Computed values

Mg2HgZn3O6 in P3m1 by HSE06 → calculated E_g 1.22 eV
Cd5ZnSeS3Te2 in Cm, -2% biaxial strain in the (010) plane by Stillinger-Weber (force field) → lowest optical phonon frequency at Γ (imaginary shown as negative) 70.44 cm^-1
La2PdNiSb2 in P-6m2 by PBEsol → electronic density of states near the Fermi level (within about 0.2 eV) 0.548 states/eV per atom, polycrystalline shear modulus in the Voigt-Reuss-Hill approximation 33.65 GPa, VRH Young's modulus 89.64 GPa, elastic stiffness constant C11 156.2 GPa, elastic stiffness constant C12 100.3 GPa, elastic stiffness constant C13 59.40 GPa
PtNiCoAl3 in P4mm by HSE06 → E_f -0.74 eV atom⁻¹
HfCo2Ag in P4/mmm by rSCAN → total magnetic moment per atom 0.22 Bohr magnetons per atom
VMoN2 in P312 by optB88-vdW → volume per atom 9.4 Å3/atom
Cu2CdSiSe4 in Pmn2_1, +3% uniaxial strain along [010] by HSE06 → calculated E_g 1.57 eV
V3CrRu4 in Im-3m by AM05 → electronic density of states near the Fermi level (within about 0.2 eV) 1.201 states/eV per atom, spin polarization near E_F 31.99 %, maximum local spin moment 2.301 Bohr magnetons
W2Ti2Te5Se3 in Pm by rVV10 → ⟨d⟩ from the Ti site to its 6 NNs 2.705 Å
WFeCoSi in F-43m by r2SCAN → volume per atom 12.1 Å3/atom
CsLaHgBr6 in P312, at 1 GPa by r2SCAN (remark: without LO-TO splitting) → ω_max(Γ) 171 cm^-1
Ga3AlBN5 in R3m by HSE06 → calculated direct band gap 3.771 eV, hole effective mass (harmonic mean over directions) 0.572 m₀
TiRhAg in C2/c by PET-OMat-S (machine-learned potential) (remark: without LO-TO splitting) → ω_max(Γ) 233 cm^-1
InAlGaAs2Sb in Cm by PBEsol → E_f -0.18 eV atom⁻¹
Zr2AuAg in Pmm2, on the lattice of Zr2AuZn by HSE12s+SOC → electronic density of states near the Fermi level (within about 0.2 eV) 0.878 states/eV per atom, mean Fermi speed 3.565 10⁵ m/s
VSnSSe3 in Cm by optB86b-vdW → calculated E_g 0.00 eV
LaScTa2O8 in C2, -2% biaxial strain in the (100) plane by RS-DDH → calculated direct band gap 5.877 eV
BaCdGa2Al in I-4m2 by PET-MAD-S 1.6 (machine-learned potential) → elastic stiffness constant C44 46.99 GPa, Poisson's ratio from the Hill-averaged bulk and shear moduli 0.215, polycrystalline P-wave velocity 4.066 km s⁻¹, transverse sound velocity v_t of the polycrystalline aggregate 2.450 km s⁻¹, elastic Debye temperature θ_D 280.9 K
RbGaH4 in F-43m, +1% biaxial strain in the (111) plane by r2SCAN → lowest optical phonon frequency at Γ (imaginary shown as negative) -43.79 cm^-1, mean electronic dielectric constant ε_∞ 2.497, mean long-wavelength refractive index 1.580, refractive index difference n_e − n_o 0.000
Sc4O4IBr3 in Cm by HSE06+D3(BJ) → ω_max(Γ) of the simulation cell 621.1 cm^-1
In2GaAlP3Sb in Cm by PBEsol (remark: doubtful: the gap is so narrow that the bands may be inverted) → electron effective mass m* 0.08 m₀
CsPbInCl6 in P312, -2.4% uniaxial strain along [11-20] by HSE06+BSE → binding energy of the first direct exciton 1.364 eV, E_X (lowest bright state) 3.410 eV, n_BSE(589 nm) 1.915
rutile TiO2 by r2SCAN → theoretical density 4.250 g/cm^3, average nearest-neighbor distance ⟨d_NN⟩ 1.948 Å, a 4.597 Å, c-axis length 2.954 Å, ⟨d⟩ from the Ti site to its 6 NNs 1.959 Å [experimental value: density 4.25 g/cm³ (rutile), a = 4.593, c = 2.961 Å (rutile)]
Hf2Nb2C3N in Pmmm by PBEsol → elastic Debye temperature θ_D 621.8 K
TiGeO4 in I-4m2 by PBEsol → polycrystalline shear modulus in the Voigt-Reuss-Hill approximation 69.70 GPa, VRH Young's modulus 186.6 GPa, ω_max(Γ) of the simulation cell 809.7 cm^-1, formation energy referenced to the I41/amd phases of TiO2 and GeO2 11.16 meV atom⁻¹, Poisson's ratio from the Hill-averaged bulk and shear moduli 0.339, polycrystalline P-wave velocity 7.864 km s⁻¹
NbWCN in Pmn2_1 by OFR2 (remark: doubtful: it includes the strain energy of another functional's geometry) → E_f -0.75 eV atom⁻¹
KYTe2 in R-3m by r2SCAN → ω_max(Γ) of the simulation cell 182.8 cm^-1
Cs2HfCl4Br2 in C2/m, +1% biaxial strain in the (100) plane by r2SCAN → calculated E_g 4.15 eV
LiFeTi2O6 in R3 by r2SCAN+rVV10 (remark: not the ground state) → hole effective mass (harmonic mean over directions) 2.018 m₀, maximum local spin moment 4.013 Bohr magnetons
YScO4 in Cm by HSE06 → calculated E_g 5.37 eV
Sc4BiSb3Te4 in I4mm, on the lattice of Sc4BiSb3Se4 by PET-OMat-S (machine-learned potential) (remark: without LO-TO splitting) → ω_max(Γ) 273 cm^-1
Cd3Zn2S4Se in R3m, -0.5% uniaxial strain along [11-20] by PBEsol → strain energy E_s 0.106 meV atom⁻¹, σ (uniaxial, tension positive) -0.295 GPa